Ge$_{2}$Sc$_{2}$Te$_{5}$ [P$\bar{3}$m1, #164] by HSE06 => calculated band gap 1.03 eV
Al$_{2}$AsP [P3m1, #156], P3m1-ordered, unlike-pair fraction 17% by LDA => calculated band gap 1.13 eV
HfPtS$_{4}$ [P2/m, #10], -1.5% isotropic strain within the (100) plane by HSE06@PBE => calculated band gap 1.35 eV
Ti2TaVSi4 [Pmmm] by r2SCAN => calculated band gap 0.00 eV